[PBEsol] Ta2N in P-3m1, randomly placed Cl atoms on N sites, 6.1 per 100 lattice sites, or 18% of the N sites (remark: many defects may have changed form on relaxing; not fully relaxed): root-mean-square displacement of atoms from their ideal lattice positions = 0.22 Å, largest principal strain against the perfect crystal at equal volume (in any cell, uncertain by up to 2 points) = 1.5 %